Crystal, Space group, Functional, Result
WMnMg2N4, P6_3/mmc, r²SCAN, energy of formation -1.0 eV per atom
TaCO4, I41/a, r2SCAN+rVV10, net moment 0.0 μB per atom